{"compound": "La1 Ni3 (0001) surface", "space_group": "R-3m", "system": "La termination above 3 Ni", "method": "r2SCAN meta-GGA", "work function [eV]": 2.31}
{"compound": "Al1 Mn1 Si1 (101) surface", "space_group": "I4mm", "system": "half a layer of Si termination above Mn", "method": "r2SCAN meta-GGA", "work function [eV]": 4.69}
{"compound": "rock-salt ScSb (100) surface", "system": "ScSb termination above ScSb", "method": "r²SCAN+rVV10", "work function [eV]": 4.33}
{"compound": "Sc6MgIn", "space_group": "P4/mmm", "system": "(001) surface, ending in 2 Sc over ScIn", "method": "r2SCAN meta-GGA", "work function [eV]": 3.55}
{"compound": "As2 Ba1 Pd2 Y1 (01-12) surface", "space_group": "P-3m1", "system": "Pd termination above As", "method": "r2SCAN meta-GGA", "work function [eV]": 3.66}
{"compound": "Au2 Ca1 La3 (011) surface", "space_group": "Pmc21", "system": "Au termination above La", "method": "r2SCAN meta-GGA", "work function [eV]": 2.89}
{"compound": "N4 Sc1 Ti5 (001) surface", "space_group": "C2/m", "system": "Ti termination above N and Ti", "method": "r2SCAN meta-GGA", "work function [eV]": 3.98}
{"compound": "Be5 Pd1 (100) surface", "space_group": "F-43m", "system": "Be termination above 2 Be", "method": "r2SCAN meta-GGA", "work function [eV]": 4.81}